Formula; Space group; Case; Theory; Result
Sr4Au2Zn; R-3m, rhombohedral; Au-197 Moessbauer spectrometry; DFT-r2SCAN; "nuclear quadrupole splitting of Au -1.22 mm/s; V_zz at the Au nucleus -11.5 ×10²¹ V/m²; (V_xx − V_yy)/V_zz at the Au site 0.00"
AuTaS2; P6_3/mmc, hexagonal; Au-197 Moessbauer spectrometry; DFT-r2SCAN; "nuclear quadrupole splitting of Au -4.11 mm/s; V_zz at the Au nucleus -38.7 ×10²¹ V/m²; (V_xx − V_yy)/V_zz at the Au site 0.00"
Zr3Ir2PtAl3; P-62m, hexagonal; Ir-193 Moessbauer spectrometry; DFT-r2SCAN; "nuclear quadrupole splitting of Ir 6.92 mm/s; V_zz at the Ir nucleus 44.8 ×10²¹ V/m²; (V_xx − V_yy)/V_zz at the Ir site 0.00"
Ba2RhAuN; P4/mmm, tetragonal; Au-197 Moessbauer spectrometry; r²SCAN+rVV10; "nuclear quadrupole splitting of Au -0.37 mm/s; V_zz at the Au nucleus -3.53 ×10²¹ V/m²; (V_xx − V_yy)/V_zz at the Au site 0.00"
InGaIrO6; P-31c, trigonal; Ir-193 Moessbauer spectrometry; DFT-r2SCAN; "nuclear quadrupole splitting of Ir 0.71 mm/s; V_zz at the Ir nucleus 4.60 ×10²¹ V/m²; (V_xx − V_yy)/V_zz at the Ir site 0.12"
SrMg4Au2; P42/mnm; 197Au Mössbauer spectrum; DFT-r2SCAN; "nuclear quadrupole splitting of Au 1.74 mm/s; V_zz at the Au nucleus 16.2 ×10²¹ V/m²; (V_xx − V_yy)/V_zz at the Au site 0.26"
Ca2Pt2Au; C2/c, monoclinic; Au-197 Moessbauer spectrometry; DFT-r2SCAN; "nuclear quadrupole splitting of Au -2.69 mm/s; V_zz at the Au nucleus -25.1 ×10²¹ V/m²; (V_xx − V_yy)/V_zz at the Au site 0.22"
ScHfIr; Pnma, orthorhombic; Ir-193 Moessbauer spectrometry; DFT-r2SCAN; "nuclear quadrupole splitting of Ir 3.66 mm/s; V_zz at the Ir nucleus 23.6 ×10²¹ V/m²; (V_xx − V_yy)/V_zz at the Ir site 0.22"
Ti3Ir3Ge2Si; P-62m, hexagonal; Ir-193 Moessbauer spectrometry; DFT-r2SCAN; "nuclear quadrupole splitting of Ir -0.88 mm/s; V_zz at the Ir nucleus -5.03 ×10²¹ V/m²; (V_xx − V_yy)/V_zz at the Ir site 0.90"
MnRh14Ir; P4/mmm, tetragonal; Ir-193 Moessbauer spectrometry; DFT-r2SCAN; "nuclear quadrupole splitting of Ir 0.21 mm/s; V_zz at the Ir nucleus 1.39 ×10²¹ V/m²; (V_xx − V_yy)/V_zz at the Ir site 0.00"
CoNiIr; Imm2, orthorhombic; Ir-193 Moessbauer spectrometry; DFT-r2SCAN; "nuclear quadrupole splitting of Ir -0.80 mm/s; V_zz at the Ir nucleus -5.07 ×10²¹ V/m²; (V_xx − V_yy)/V_zz at the Ir site 0.38"
MgPdPtAu; Pmmm, orthorhombic; Au-197 Moessbauer spectrometry; DFT-r2SCAN; "nuclear quadrupole splitting of Au -1.33 mm/s; V_zz at the Au nucleus -11.6 ×10²¹ V/m²; (V_xx − V_yy)/V_zz at the Au site 0.69"
RbHgAuS2; P2/c, monoclinic; Au-197 Moessbauer spectrometry; r²SCAN+rVV10; "nuclear quadrupole splitting of Au -5.96 mm/s; V_zz at the Au nucleus -55.9 ×10²¹ V/m²; (V_xx − V_yy)/V_zz at the Au site 0.19"
Mg2Ir2Si; P4/mbm, tetragonal; Ir-193 Moessbauer spectrometry; DFT-r2SCAN; "nuclear quadrupole splitting of Ir -1.65 mm/s; V_zz at the Ir nucleus -10.7 ×10²¹ V/m²; (V_xx − V_yy)/V_zz at the Ir site 0.11"
SrGeIrO6; P-31c; 193Ir Mössbauer spectrum; DFT-r2SCAN; "nuclear quadrupole splitting of Ir 0.82 mm/s; V_zz at the Ir nucleus 5.26 ×10²¹ V/m²; (V_xx − V_yy)/V_zz at the Ir site 0.18"
Sr2Au2Ga; C2/c, monoclinic; Au-197 Moessbauer spectrometry; DFT-r2SCAN; "nuclear quadrupole splitting of Au 3.35 mm/s; V_zz at the Au nucleus 31.3 ×10²¹ V/m²; (V_xx − V_yy)/V_zz at the Au site 0.23"
PtAuZn6; C2/m, monoclinic; Au-197 Moessbauer spectrometry; DFT-r2SCAN; "nuclear quadrupole splitting of Au -1.15 mm/s; V_zz at the Au nucleus -10.4 ×10²¹ V/m²; (V_xx − V_yy)/V_zz at the Au site 0.52"
Ni2RhAu; P4/mmm, tetragonal; Au-197 Moessbauer spectrometry; DFT-r2SCAN; "nuclear quadrupole splitting of Au 0.99 mm/s; V_zz at the Au nucleus 9.31 ×10²¹ V/m²; (V_xx − V_yy)/V_zz at the Au site 0.00"
Sr8Pd2Au; C2/m; 197Au Mössbauer spectrum; DFT-r2SCAN; "nuclear quadrupole splitting of Au -0.97 mm/s; V_zz at the Au nucleus -8.51 ×10²¹ V/m²; (V_xx − V_yy)/V_zz at the Au site 0.67"
Y2PdAu; Amm2; 197Au Mössbauer spectrum; DFT-r2SCAN; "nuclear quadrupole splitting of Au -2.12 mm/s; V_zz at the Au nucleus -18.9 ×10²¹ V/m²; (V_xx − V_yy)/V_zz at the Au site 0.59"
CaZrTiIr2; I-4m2; 193Ir Mössbauer spectrum; DFT-r2SCAN; "nuclear quadrupole splitting of Ir -4.35 mm/s; V_zz at the Ir nucleus -28.0 ×10²¹ V/m²; (V_xx − V_yy)/V_zz at the Ir site 0.22"
La4Au; I4/mmm, tetragonal; Au-197 Moessbauer spectrometry; DFT-r2SCAN; "nuclear quadrupole splitting of Au -1.40 mm/s; V_zz at the Au nucleus -13.2 ×10²¹ V/m²; (V_xx − V_yy)/V_zz at the Au site 0.00"
YIr2PdB; P4/mmm; 193Ir Mössbauer spectrum; DFT-r2SCAN; "nuclear quadrupole splitting of Ir 3.17 mm/s; V_zz at the Ir nucleus 18.4 ×10²¹ V/m²; (V_xx − V_yy)/V_zz at the Ir site 0.88"
CsAuI2; C2/m, monoclinic; Au-197 Moessbauer spectrometry; r²SCAN+rVV10; "nuclear quadrupole splitting of Au -4.08 mm/s; V_zz at the Au nucleus -38.0 ×10²¹ V/m²; (V_xx − V_yy)/V_zz at the Au site 0.28"